Within DFT (PBE), V_Cl (q = 0) in RbO₃Cl [R3m, rhombohedral] (35 atoms/cell) is found to have a mean radial displacement of the defect's first coordination shell (positive outward) of -0.439 Å and a largest displacement of a host atom of 1.240 Å.
Within DFT (PBE), SnPtSe4 [C2/c] (remark: doubtful: it includes the strain energy of another functional's geometry) is found to have a formation enthalpy of -0.37 eV per atom.